Calculated properties

Crystal & Method & Remark & Result \\
\hline
gas-phase reaction P(nPr)3 → PH(nPr)2 + propene & PBE0-D3(BJ) & not checked against measurements & ΔH‡_298K for a single step 284.5 kJ mol⁻¹; ΔS^‡ for one step at 298 K, 1 bar 8 J/(mol K) \\
gas-phase protolysis WOCl4 + (CH3)2NNH2 → WO(CH3N(CH3)NH)Cl3 + HCl & PBE0-D3(BJ)//ωB97X-D3(BJ) & the same calculation in ωB97M-V missed its lab check on activation energies & activation enthalpy ΔH‡ at 298 K for the singlet pathway from isolated reactants -33.3 kJ mol⁻¹ \\